First-principles data

compound	symmetry	theory	electron-phonon coupling λ
HfZrCu	I4mm	linear response in r2SCAN	0.36
TaNb₂	I4/mmm, tetragonal	linear response in PBEsol	1.11
Mo₂TcB₂	P4/mbm, tetragonal	linear response in PBEsol	0.95
silicon monophosphide	Fm3̄m, cubic	linear response in PBEsol	0.58
Li₂AgAl	F4̄3m, cubic	linear response in PBEsol	0.35
CaPtSi₃	I4mm, tetragonal	linear response in r2SCAN	0.51
LuCuSn	P63mc	linear response in PBEsol	0.08
CaNbO₃	Pnma, orthorhombic	linear response in PBEsol	0.34
anyuiite (AuPb₂)	-	linear response in PBEsol	0.61
NaGa₂Ge₂	I4/mmm, tetragonal	linear response in PBEsol	0.76
CuGaAl	P4mm, tetragonal	linear response in r2SCAN	0.30
PbAs₃	R3̄m, rhombohedral	linear response in PBEsol	0.39
ZrCuSiAs	P4/nmm, tetragonal	linear response in PBEsol	0.17
LuAu4	I4/m	linear response in PBEsol	0.21
BaRhIrAs2	I-4m2	linear response in PBEsol	0.53
Zr2CN	R-3m	linear response in r2SCAN	0.49